At the HSE06 level, the (110) tetragonal PdCo2Fe3 surface (P4/mmm, no. 123) (thickness t = 3.8 Å) shows a density of states within about 0.2 eV of the Fermi energy of 0.346 states/eV per atom, a near-EF spin polarization of -47.60 % and a largest atomic spin magnetic moment of 3.274 Bohr magnetons.

According to PBEsol, monoclinic Ga5InMg6 (C2/m, no. 12) has a density of states within about 0.4 eV of the Fermi energy of 0.344 states/eV per atom.

At the BEEF-vdW level, a (10-10) thin film of GaFe3 (with a thickness of about 13 Å) shows a magnetic moment of 1.63 μB per atom.

At the HSE06 level, the (11-20) trigonal Mn6CN2 surface (P-31m, no. 162) (thickness t = 4.7 Å) shows a density of states within about 0.2 eV of the Fermi energy of 0.244 states/eV per atom, a near-EF spin polarization of -8.08 % and a largest atomic spin magnetic moment of 3.579 Bohr magnetons.

At the PBEsol level, Ag substituting for Au in CuPd6AuSn4 (P-3m1) (1 in 4) shows an energy of substitution of -0.05 eV.

At the HSE06 level, the (11-20) trigonal SnBa2Te3 surface (P-3m1, no. 164) (thickness t = 11.9 Å) shows an average nearest-neighbor distance of 3.238 angstrom, a film thickness (nucleus to nucleus) of 9.963 angstrom and a smallest interatomic separation of 2.963 angstrom.

At the vdW-DF2 level, F substituting for O in AgCu2O4 (C2/c) (1 in 16) (remark: doubtful: it includes the strain energy of another functional's geometry) shows an energy of substitution of -1.49 eV.

According to PBEsol, the (100) monoclinic Zn8PdCa3 surface (C2/m, no. 12) (thickness t = 8.7 Å) has a calculated bandgap energy of 0.00 eV.

According to r2SCAN+rVV10, the (100) monoclinic PdBaO3 surface (C2/m, no. 12) (thickness t = 14.6 Å) has a calculated Eg^dir of 1.973 eV.

According to HSE06, the (100) tetragonal PtV2Si2 surface (P4/mbm, no. 127) (thickness t = 9.3 Å) has a calculated bandgap energy of 0.00 eV.

According to HSE06, the (001) orthorhombic TaCa2Na3O6 surface (Fddd, no. 70) (thickness t = 9.8 Å) has an ionization energy of 4.63 eV.

At the HSE06 level, the (11-20) hexagonal RuLa surface (P63/mmc, no. 194) (thickness t = 9.7 Å) shows a calculated bandgap energy of 0.00 eV.

At the r2SCAN+SOC level, the (11-20) rhombohedral Cu2PtRh surface (R3m, no. 160) (thickness t = 5.3 Å) (remark: doubtful: it includes the strain energy of another functional's geometry) shows a surface energy γ of 2.13 J/m2.

According to optPBE-vdW, the (11-20) rhombohedral CoFe3Mn3 surface (R3m, no. 160) (thickness t = 6.1 Å) (remark: not the ground state; doubtful: it includes the strain energy of another functional's geometry) has a surface energy γ of 2.71 J/m2.

According to PBEsol, monoclinic RbCsHOCl (Cm, no. 8) has a heat of formation of -1.59 eV/atom.

At the HSE06 level, Zr4IrPt7Ag4 (C2) (far pair) shows a density of states within about 0.4 eV of the Fermi energy of 0.312 states/eV per atom.